DFT results

compound & symmetry & functional & mean E$_{vac}$ for a set of vacancies [eV] \\
\hline
MnFeCo$_2$ & P4/nmm & r²SCAN & 2.04 \\
ZrMnGe & Pnma & r²SCAN & 2.29 \\
ScCu4Cd & F-43m & r²SCAN & 1.34 \\
NaAu$_5$ & P6/mmm & r²SCAN & 0.71 \\
Y2BeSi & Amm2 & r²SCAN & 2.26 \\
TiTa$_3$Co$_8$Ga$_3$Si & Pm$\bar{3}$m & r²SCAN & 1.53 \\
Hf2MnAl3 & R-3m & r²SCAN & 2.22 \\
HfAl$_2$ & Fd$\bar{3}$m & r²SCAN & 1.58 \\
TaMnAl & Cmcm & r²SCAN & 2.58 \\
Sr$_4$Zn$_3$Al$_3$Si$_{17}$ & R3c & r²SCAN & 1.80 \\
TiMnAl & Cmcm & r²SCAN & 2.16 \\
Ho$_4$IrAl & F$\bar{4}$3m & r²SCAN & 1.60 \\
manganese aluminum & Pmma & r²SCAN & 1.17 \\
B2 IrAl & Pm-3m & r²SCAN & 0.11 \\
L10 NiCu & - & r²SCAN & 1.41 \\
Sc$_3$Ir$_2$Si$_3$ & Cmcm & r²SCAN & 1.93 \\